## Ag3Al5 intermetallic [Cm, No. 8]
linear response in r²SCAN results
electron-phonon coupling strength: 0.28